Q: What does r2SCAN+rVV10 give for the band of the bend of H bonded to two Si (the lower in wavenumber of 2 such; one mode per cell) at the reacting site after the step H* + H* → H2(g) (with both atoms from the first of two neighbouring top atoms that aren't dimerised (SiH-H and SiH-H); each site atom also has an outer H) on H-terminated Si(001)-(2×1) (cell area 2.4 nm²) (remark: the product may have lower forms)?
A: The harmonic frequency is 576 cm^-1 and the harmonic wavenumber ν̃ of the deuterated analogue (D instead of H) is 408 cm^-1.

Task: estimate the DFT (r2SCAN) result for C replacing Si (CSi) in low quartz (silica) (charge 0, C2 symmetry, local vibrational mode: the 5th highest of 6, in a phonon gap) (remark: its lab check passed, but had no case like this).
Answer: harmonic vibrational frequency 925 cm^-1 and harmonic vibrational wavenumber after ¹²C → ¹³C isotopic substitution of the defect's C 917 cm^-1